Calculated properties

According to one-shot HSE06 on r2SCAN+rVV10 orbitals and geometries, a free-standing (0001) film of 6 cation layers cut from layered hexagonal (P63/mmc) GaN (indexed on a 3.3 × 3.3 × 4.7 Å cell, bare) (remark: not checked against measurements) has a surface formation energy (mean of both faces) of 0.32 J/m^2, a formation energy E_f with respect to bulk wurtzite (P63mc) of 557.8 meV per cation and an energy of the crystal that it was cut from relative to the bulk wurtzite (P63mc) phase of 494.8 meV per cation.
According to r2SCAN+rVV10//rev-vdW-DF2, tetragonal CuAl₂ (310) (I4/mcm) (outer planes as cut: Cu2/Al/Al/Al at depths of 0.0/0.3/0.4/1.6 Å, axes: 6.0 × 6.0 × 4.9 Å) (remark: not checked against measurements; in this method the crystal is unstable against its neighbouring phases) has a surface formation energy (at mid-range chemical potentials) of 1.78 J/m^2.
According to r2SCAN+rVV10, an unsupported (1̄11) nanosheet comprising 3 cationic layers of m-HfO₂ (P21/c) (with 4 adsorbed H₂O per face in a 44 Å² surface unit cell) (remark: this method missed its lab check) has a surface formation energy (mean of both faces, relative to the crystal and free H2O at 0 K) of -0.40 J/m^2 and a mean H₂O uptake energy per molecule, relative to the adsorbate-free film (negative if downhill) of -1.291 eV.
According to one-shot HSE06 on r2SCAN+rVV10 orbitals and geometries, a substrate-free film of 9 cation planes cut parallel to (110) from a halite-type MgO crystal (Fm-3m) (nothing adsorbed on either face) (remark: not checked against measurements) has a surface formation energy (mean of both faces) of 2.41 J/m^2 and an energy relative to the bulk rock salt (Fm-3m) phase of 414.6 meV per cation.
According to r2SCAN on r2SCAN+rVV10 geometries, a free-standing (110) slab of polar orthorhombic (Pca21) ZrO₂ with 8 cation layers (polar axis: c, adsorbed H₂O: 4 per face, cell area: 37 Å²) (remark: the same calculation in r2SCAN+rVV10 missed its lab check) has a surface formation energy (mean of both faces, relative to the crystal and free H2O at 0 K) of -0.66 J/m^2 and a mean H₂O uptake energy per molecule, relative to the adsorbate-free film (negative if downhill) of -1.341 eV.
At the r2SCAN on r2SCAN+rVV10 geometries level, a free-standing (100) film of 6 cation layers cut from antipolar orthorhombic (Pbca) Hf0.5Zr0.5O2 (indexed on a 10.0 × 5.2 × 5.1 Å cell, Hf and Zr in alternate planes, with 2 H2O taken up on each face per 27 Å² cell) (remark: the same calculation in r2SCAN+rVV10 missed its lab check) shows a surface formation energy (mean of both faces, relative to the crystal and free H2O at 0 K) of -0.14 J/m^2 and a mean H₂O uptake energy per molecule, relative to the adsorbate-free film (negative if downhill) of -1.758 eV.
According to r2SCAN on r2SCAN+rVV10 geometries, a freestanding rutile-type TiO₂ (P42/mnm) nanosheet with (110) faces and a thickness of 4 cation layers (2×1 slab, coverage of 1 NH₃ per 38 Å² on each face) (remark: not checked against measurements) has a surface formation energy (mean of both faces, relative to the crystal and free NH3 at 0 K) of 0.16 J/m^2 and a mean NH₃ uptake energy per molecule, relative to the adsorbate-free film (negative if downhill) of -1.042 eV.
At the RPBE//rev-vdW-DF2 level, cubic Mo₃Si (210) (Pm3̄n) (outer planes as cut: Mo/Si/Mo/Mo4Si at depths of 0.0/0.5/1.1/1.6 Å) (remark: not checked against measurements) shows a surface formation energy (at mid-range chemical potentials) of 2.47 J/m^2.
At the rev-vdW-DF2 level, tetragonal NbAl₃ (101) (I4/mmm) (outer planes as cut: Al/Al/Al/Nb at depths of 0.0/0.9/1.8/2.6 Å, axes: 3.8 × 3.8 × 8.6 Å) (remark: not checked against measurements) shows a surface formation energy (at mid-range chemical potentials) of 1.93 J/m^2, a surface formation energy (Al-poor limit) of 2.27 J/m^2 and a surface formation energy (Al-rich limit) of 1.60 J/m^2.
According to r2SCAN on r2SCAN+rVV10 geometries, a substrate-free film of 3 cation planes cut parallel to (110) from a halite-type AlN crystal (Fm-3m) (nothing adsorbed on either face) (remark: not checked against measurements; unsure, as the film's gap is nearly or fully closed in r2SCAN+rVV10) has a surface formation energy (mean of both faces) of 3.89 J/m^2, a formation energy E_f with respect to bulk wurtzite (P63mc) of 2188.8 meV per cation and an abs. face-to-face vacuum-level offset of 0.00 eV.
According to PBEsol, the (3-1-20) surface of Ru (P63/mmc) (unreconstructed, terrace ending in a close pair of planes, vicinal to (10-10), second lowest-energy edge termination in PBEsol, whose least coordinated atom is Ru with 5 neighbours) (remark: not checked against measurements) has a surface formation energy of 3.85 J/m^2.
According to PBEsol on r2SCAN+rVV10 geometries, an unsupported orthorhombic GeO₂(001) film (α-PbO₂ type, Pbcn, 10 cation layers) (Miller indices referred to a 4.3 × 5.3 × 4.8 Å cell, clean surface) (remark: not checked against measurements) has a surface formation energy (mean of both faces) of 1.41 J/m^2, an energy difference ΔE relative to the bulk tetragonal rutile (P42/mnm) phase of 299.8 meV per cation, a bulk energy of the corresponding polymorph with respect to rutile (P42/mnm) of 98.0 meV per cation and an abs. face-to-face vacuum-level offset of 0.00 eV.
At the LDA on r2SCAN+rVV10 geometries level, a free-standing (110)-cut slab of CaF₂-type CeO₂ (Fm-3m) containing 8 cation planes (nothing adsorbed on either face) (remark: not checked against measurements) shows a surface formation energy (mean of both faces) of 1.34 J/m^2, an energy relative to the bulk cubic (fluorite, Fm-3m) phase of 435.8 meV per cation and an abs. face-to-face vacuum-level offset of 0.00 eV.
At the LDA on r2SCAN+rVV10 geometries level, a (100)-oriented freestanding β-Ga₂O₃ (C2/m) film 6 cation layers thick (indexed on a 12.2 × 3.0 × 5.8 Å cell, 2×1 cell, with 1 × (3 O replaced by 2 N) on each face per 35 Å² cell) (remark: not checked against measurements) shows a surface formation energy (mean of both faces, relative to the crystal and free NH3 and H2O at 0 K) of 2.77 J/m^2, an energy relative to the bulk β (C2/m) phase and free NH3 and H2O at 0 K of 508.8 meV per cation, a ΔE per 3 O → 2 N substitution (vs. bare film, NH₃ in, H₂O out, negative if favorable) of 4.397 eV and an abs. face-to-face vacuum-level offset of 0.00 eV.
According to RPBE//rev-vdW-DF2, orthorhombic ZrSi₂ (110) (Cmcm) (outer planes as cut: Zr/Si/Si/Si at depths of 0.0/0.5/1.2/1.6 Å, axes: 3.7 × 14.8 × 3.7 Å) (remark: not checked against measurements) has a surface formation energy of 1.63 J/m^2.
At the optB88-vdW//rev-vdW-DF2 level, the (111) surface of Ni2Si (Pnma) (outer planes as cut: Si/Ni2/Si/Si at depths of 0.0/0.2/0.4/0.6 Å, axes: 5.0 × 3.7 × 7.0 Å) (remark: not checked against measurements) shows a surface formation energy (at mid-range chemical potentials) of 2.11 J/m^2.